| Crystal | Symmetry | Theory | Bulk modulus [GPa] | observed |
|---|---|---|---|---|
| monoclinic lithium metathiogermanate | #12 | r2SCAN | 36 | - |
| orthorhombic In1 Rb1 S4 Si1 | #23 | r2SCAN+rVV10 | 20 | - |
| trigonal Ag3 K1 S2 | #164 | r2SCAN+rVV10 | 19 | - |
| orthorhombic Al3 B6 V8 | #65 | r2SCAN | 184 | - |
| tetragonal Al1 Li1 S4 Si1 | #82 | r2SCAN | 38 | - |
| hexagonal beryllium telluride | #186 | r2SCAN | 59 | BeTe (F-43m): bulk modulus 66.8 GPa |
| orthorhombic sodium bismuthate(V) | #62 | r2SCAN | 104 | - |
| orthorhombic germanium(II) fluoride | #62 | r2SCAN | 14 | - |
| monoclinic trisodium antimonate | #13 | r2SCAN | 78 | - |
| triclinic Ga2 S6 Si1 Sn1 | #1 | r2SCAN+rVV10 | 28 | - |
| KSm2Hg2Tl | P4/mmm | r2SCAN | 36 | - |
| CuBeF4 | P21/c | r2SCAN+rVV10 | 44 | - |